[DFT-r2SCAN] MgO (space group Fm-3m), B on Mg's site next to F on O's site, charge +2 (remark: such values missed their lab check, which had only other elements): initial-state Mg 2p BE shift vs. the perfect crystal (avg. of 2 atoms, 2.3 Å from defect center) = 1.25 eV, initial-state Mg 2p BE shift vs. the perfect crystal (avg. of 2 atoms, 2.7 Å from defect center) = 0.75 eV, Mg 2p EB(defective) − EB(pristine) in the initial-state picture for an atom 2.9 Å from the defect centre = 1.09 eV, Mg 2p EB(defective) − EB(pristine) in the initial-state picture for an atom 3.5 Å from the defect centre = 0.78 eV, initial-state Mg 2p BE shift vs. the perfect crystal (avg. of 2 atoms, 3.6 Å from defect center) = 1.06 eV